We ran DD-RSH-CAM on a phosphorus interstitial in sapphire (Al2O3) (remark: the guest may have taken a host atom's site) and found that its distance from the P atom to its nearest neighbour, Al (charge -3) is 2.10 Å.